First-principles data

r²SCAN run on PbTa2S4 (space group R-3m) finished: current spin polarization (I_maj − I_min)/(I_maj + I_min) = 0.0 %, minimum plasma energy ħω_p over all directions = 2.05 eV, ωp (maximum over directions) = 4.79 eV, ρλ product = 16.0 10⁻¹⁶ Ω m², best-axis resistivity scaling figure of merit ρ0 × λ = 12.0 10⁻¹⁶ Ω m², ρλ figure of merit along the least favorable axis = 47.4 10⁻¹⁶ Ω m²
r²SCAN run on RbLi2AcF6 (space group P4/mmm) finished: density = 5.79 g/cm^3, energy above the convex hull of competing phases = 16 meV per atom, energy of cohesion = 4.94 eV/atom
r2SCAN+D4, from the Fermi surface run on Ta2Te (space group P4/nmm) finished: average unscreened plasma frequency = 2.28 eV
PBEsol, fully quasi-harmonic run on Th2MoC2 (space group I4/mmm) finished: full-QHA αV/3 at room temperature (PBEsol) = 4.1 ×10⁻⁶ K⁻¹
PBE0 run on CsWO2(AsO4) (space group Fddd) finished: net magnetization = 0.00 Bohr magnetons per atom
r2SCAN+rVV10 run on Zn2AlSbTe2 (space group Imm2) finished: formation energy from the elements = -0.42 eV/atom
r²SCAN run on La2TcH6 (space group Fm-3m) finished: mean atomic volume = 11.9 A^3/atom
PBEsol, at 300 K with vibrations run on Mn2Fe3B4 (space group Immm) finished: mean atomic volume at room temperature from the PBEsol functional with lattice vibrations = 8.52 A^3/atom